Q: What does PBEsol give for a neutral Ge antisite on the Si site (Ge_Si) (site 3 of 3) in trigonal GeSi₃C₃Sn (No. 156) (32-atom cell, from the pure elements) (remark: doubtful: it includes the strain energy of another functional's geometry)?
A: The E_form is 0.93 eV.

Task: estimate the PBE result for tetragonal SrCaCu₂O₄ (No. 139).
Answer: cell parameter a 5.539 Å and c 6.696 Å

Q: What does MACE-MPA-0+D3(BJ) (machine-learned potential) give for a neutral Sn vacancy defect (v_Sn) (4-fold site) in tetragonal ZrSn₂GeO₈ (No. 82) (24-atom cell, from the pure elements)?
A: The E_form is 10.64 eV.

Task: estimate the HSE06@PBE result for rhombohedral InBi₂GaO₆ (No. 146).
Answer: calculated electronic band gap 4.19 eV